DD-PBE0 on HSE06 geometries gives tin substituting for hafnium complexed with tantalum substituting for hafnium in monoclinic HfO2 (charge 0, spin 1/2, about C1 symmetry, nucleus: O with 3 Hf at 2.10 to 2.21 Å and 1 Sn at 2.36 Å, 2.36 Å from the atom with the most spin) (remark: this charge is never the stable one) an a_iso(¹⁷O) of -64.9 MHz, a ¹⁷O dipolar hyperfine coupling T (A∥ = a_iso + 2T) of -7.15 MHz, a quadrupolar coupling constant χ of oxygen-17 of -1.41 MHz and a Voronoi atomic spin population ρ of 0.061 electrons.
PBEsol on HSE06 geometries predicts that carbon substituting for aluminum complexed with yttrium substituting for aluminum in alpha-Al2O3 (R-3c, No. 167) (charge +2, spin 1/2, about C1 symmetry, nucleus: O with 4 Al at 1.88 to 2.05 Å, 2.34 Å from the atom with the most spin) has an a_iso(¹⁷O) of -22.4 MHz, a ¹⁷O dipolar hyperfine coupling T (A∥ = a_iso + 2T) of -36.3 MHz, a quadrupolar coupling constant χ of oxygen-17 of -1.68 MHz and a Voronoi atomic spin population ρ of 0.225 electrons.
r2SCAN on HSE06 geometries gives La on Zr's site next to Nb on Zr's site in monoclinic ZrO2 (P21/c) (charge -1, spin 1/2, about C1 symmetry, nucleus: O with 3 Zr at 2.08 to 2.35 Å, 1 Nb at 2.25 Å and 1 O at 2.39 Å, 2.25 Å from the atom with the most spin) (remark: in a test radical the isotropic part was over 25% off the all-electron value) an a_iso(¹⁷O) of -2.85 MHz and a ¹⁷O dipolar hyperfine coupling T (A∥ = a_iso + 2T) of -2.98 MHz.